DFT results

| crystal | case | theory | remark | log10 of the reverse rate coefficient in s⁻¹ per surface site at 300 °C, for unit coverages of the reacting species |
|---|---|---|---|---|
| *SiH2 → *SiH + *H over Rh(111) | - | harmonic transition-state theory on r2SCAN+rVV10//rev-vdW-DF2 | the same calculation in rev-vdW-DF2 missed its lab check on barriers; the slab's lower magnetic state isn't used; further bonds break past the saddle | 9.0 |
| reaction cod* → cyclo[CH2CH2CHCHCH2CHCHCH]* + H* on Si-terminated PtSi(011) (axes b < a < c) | cod: 1,5-cyclooctadiene | harmonic transition-state theory on r2SCAN+rVV10//rev-vdW-DF2 | the same calculation in rev-vdW-DF2 missed its lab check on barriers; the surface itself rearranges | -1.1 |